Computed values

According to DFT-PBE, Co2Mn6CN (P4/mmm, no. 123) (cell parameters taken from Mn6Hg2CN) has a DOS near E_F (about ±0.2 eV) of 1.023 states/eV per atom, a spin polarization near the Fermi level of -12.36 % and a highest spin moment of any atom of 3.186 μB.
At the DFT-PBE level, C15 Rh2Ca (under 5 GPa pressure) shows a DOS near E_F (about ±0.2 eV) of 1.044 states/eV per atom.
According to PW91, SnNiAg2 (Pm, no. 6) has a DOS near E_F (about ±0.2 eV) of 0.491 states/eV per atom.
At the TPSS level, W3Ta2C2N3 (Pm, no. 6) shows a DOS near E_F (about ±0.2 eV) of 0.205 states/eV per atom.
At the DFT (LDA) level, ZrHfSe2Te2 (Pm, no. 6) (-2.4% strain along [001], no Poisson relaxation) shows a DOS near E_F (about ±0.2 eV) of 0.239 states/eV per atom, a strain energy E_s of 5.306 meV atom⁻¹ and a uniaxial stress (tension positive) of -2.548 GPa.
At the DFT (LDA) level, palladium monotelluride (R-3m, no. 166) shows a DOS near E_F (about ±0.2 eV) of 0.534 states/eV per atom and a ⟨v_F⟩ of 7.379 10⁵ m/s.
At the DFT-PBEsol level, a two-dimensional (2D) nanosheet of GaFeO2Cl2 (cell parameters taken from FeAlO2Cl2) shows a DOS near E_F (about ±0.2 eV) of 0.547 states/eV per atom, a spin polarization near the Fermi level of -38.41 % and a highest spin moment of any atom of 3.347 μB.
According to DFT-PBEsol, PdNiS2 (Pmm2) (on the lattice of PdPtS2) (remark: doubtful) has a DOS near E_F (about ±0.2 eV) of 0.368 states/eV per atom.